Simulation summary

1. δ′-NbN (P63/mmc), F substituting for N, 1 in 18: r²SCAN+D3(BJ)+SOC energy of substitution 1.8 eV
2. Mg5RhAg (No. 123), Ni(Rh), on 1 of 4 sublattice sites: SevenNet-l3i5 (machine-learned potential) energy of substitution 1.0 eV
3. CdZn3STe3 (No. 6), Br(Te) (site 3 of 6), on 1 of 12 sublattice sites: DFT-r2SCAN energy of substitution 0.6 eV
4. chalcopyrite CdGeP2 (I-42d), Rh substituting for Cd, 1 in 8: DFT (LDA) (remark: doubtful: it includes the strain energy of another functional's geometry) energy of substitution 0.1 eV
5. AgHg2GaS4 (No. 121), Pb(Ag), on 1 of 4 sublattice sites: DFT-r2SCAN energy of substitution 0.6 eV
6. stannite Cu2CdGeSe4, Sb(Ge), on 1 of 4 sublattice sites: DFT-HSE06 (remark: doubtful: it includes the strain energy of another functional's geometry) energy of substitution 1.4 eV
7. CdCN2 (No. 166), Mo(Cd), on 1 of 8 sublattice sites: DFT-HSE06 (remark: doubtful: it includes the strain energy of another functional's geometry) energy of substitution 1.6 eV
8. La2Sn2O7 (No. 227), Cu(Sn), on 1 of 8 sublattice sites: DFT-HSE06 energy of substitution 6.8 eV